Calculated properties

Within DFT-PBE, Ga3CuK2Se6 (C2/c) is found to have a calculated smallest direct gap of 1.06 eV.